Simulation summary

Compound  Functional  Result
cyclo-CH₂CH₂CHCHCH/NiSi(111) (Ni/Si termination)  rev-vdW-DF2  shortest bond from adsorbate C to surface Si 1.93 Å; longest C-C bond length within the adsorbate 1.55 Å
CH3CH2CH2CH adsorbed on Si-terminated C49-TiSi2(021) (axes a < c < b)  rev-vdW-DF2  shortest bond from adsorbate C to surface Si 1.85 Å; shortest bond from adsorbate C to surface Ti 2.23 Å; longest C-C bond length within the adsorbate 1.54 Å
CH₂NH₂/NiSi₂(111) (Si-terminated)  rev-vdW-DF2  shortest bond from adsorbate C to surface Si 1.95 Å; C-H bond length within the adsorbate 1.10 Å; C-N bond length within the adsorbate 1.44 Å; N-H bond length within the adsorbate 1.02 Å
CH₃C(CH)NH/CoSi₂(111) (Si-terminated)  rev-vdW-DF2  shortest bond from adsorbate C to surface Si 1.94 Å; shortest bond from adsorbate C to surface Co 2.04 Å; shortest bond from adsorbate N to surface Si 1.83 Å; C-H bond length within the adsorbate 1.10 Å; longest C-C bond length within the adsorbate 1.50 Å; C-N bond length within the adsorbate 1.33 Å
CCN adsorbed on Si-terminated tetragonal MoSi2(112)  rev-vdW-DF2  shortest bond from adsorbate C to surface Si 1.90 Å; shortest bond from adsorbate C to surface Mo 2.33 Å; shortest bond from adsorbate N to surface Si 1.82 Å; C-C bond length within the adsorbate 1.37 Å; C-N bond length within the adsorbate 1.26 Å